Computed values

According to PBEsol (partly with r2SCAN force constants) + T-matrix and Boltzmann transport, Si on As's site in zinc-blende InAs [F-43m] (charge -1, no free-carrier scattering) (remark: the same calculation in r2SCAN missed its lab check on dopants that give free carriers; the defect's scattering is probably a little low; the host's gap nearly or wholly closes in this functional) has a phonon thermal conductivity at 300 K and a defect density of 1 × 10¹⁷ cm⁻³ of 20.8 W/m·K, a 300 K lattice thermal conductivity at a defect density of 1E18 cm-3 of 20.8 W/m·K, a κL at 300 K with 1 × 10¹⁹ defects/cm³ of 20.4 W/m·K, a lattice thermal conductivity at 300 K for a defect concentration of 1 × 10²⁰ cm⁻³ of 17.7 W/m·K and a κL at 300 K with 1 × 10²¹ defects/cm³ of 11.1 W/m·K.